Computed values

Formula  Theory  Remark  ΔrH(298 K) [kJ mol⁻¹]
gas-phase reaction of RhCl(PF3) with HCl giving the oxidative-addition product RhHCl2(PF3)  CCSD(T)//ωB97X-D3(BJ)  the same calculation in ωB97M-V missed its lab check on transition metals' reaction enthalpies  -133.1